- AgZnGaTe3 [Cm], element: Te: r2SCAN, with a core hole mean Te 3d5/2 binding energy with a core hole 572.90 eV, range of the Te 3d5/2 binding energies over the sites 0.49 eV